DFT results

Within revPBE, a two-dimensional (2D) nanosheet of TaMo3S8 (remark: doubtful: it includes the strain energy of another functional's geometry) is found to have an alloy formation energy referenced to the corresponding MoS2 and TaS2 sheets of 11.13 meV per atom.